First-principles data

rMS-RPBEl predicts that tetragonal LaPdAgSn₂ (space group P4/nmm) (remark: doubtful: it includes the strain energy of another functional's geometry) has a formation energy of -0.75 eV/atom.
PBEsol gives monoclinic LaY₃Ni₄O₁₀ (space group Pm) (remark: doubtful) a hole mass (harmonic mean over directions) of 6.787 m_e.
Experimentally, TiO2 (P42/mnm) has a shear modulus of 109.48 GPa (rutile, single crystal, 298 K, Hill average from single-crystal constants, Brillouin scattering), a Young's modulus of 290 GPa (rutile), a C11 of 266 GPa (rutile, single crystal), a C12 of 176.6 GPa (rutile), a C13 of 148 GPa (rutile) and a C33 of 479 GPa (rutile, single crystal). PBEsol predicts that rutile TiO2 (space group P42/mnm) has a shear modulus (Hill average) of 111.7 GPa, a Young's modulus (Hill average) of 287.9 GPa, an elastic constant C11 of 277.3 GPa, an elastic constant C12 of 196.4 GPa, an elastic constant C13 of 161.4 GPa and an elastic constant C33 of 497.0 GPa.
r²SCAN predicts that hexagonal RhNi₃(0001) surface (space group P6₃/mmc) (8.2-Å-thick slab) (remark: doubtful) has a density of states within about 0.2 eV of the Fermi level of 1.156 states/eV per atom.
HSE06 predicts that the C_{N} defect (next to 3 Cr and 3 Nb) in trigonal Cr₂NbMoN₄ (space group P3m1) (1 of 16 replaced) has a density of states within about 0.4 eV of the Fermi level of 0.355 states/eV per atom.
PET-OMAD-S (machine-learned potential) predicts that the Bi_{Ge} defect (site 7 of 7) in monoclinic SnSi₆Ge₇ (space group Cm) (1 of 21 replaced) has a substitution energy of 1.30 eV.
HSE06 gives hexagonal Ti₂PdN(112̄0) surface (space group P6₃/mmc) (7.4-Å-thick slab) (remark: doubtful: it includes the strain energy of another functional's geometry) a surface energy of 2.16 J/m2.
HSE06 gives orthorhombic Cd₂OS (space group Cmc2₁) a calculated smallest direct gap of 1.108 eV.